Calculated properties

Within PBEsol, Lu4S5 (I4/m, no. 87) (wavelength: 633, thickness: 200) is found to have an a* of 9, a b* of -25, a chroma C* of 27, a solar absorptance of a flat surface of 54 %, a luminous transmittance in daylight (200 nm film) of 17 % and a width of the photon-energy interval showing hyperbolic behaviour of 0.00 eV.

LiZr3C2O2 (R-3m) (wavelength: 633, thickness: 10) was studied in r2SCAN, where its a* equals 5, its b* equals 22, its chroma C* equals 23, its solar absorptance of a flat surface equals 57 %, its luminous transmittance in daylight (10 nm film) equals 49 % and its width of the photon-energy interval showing hyperbolic behaviour equals 1.07 eV.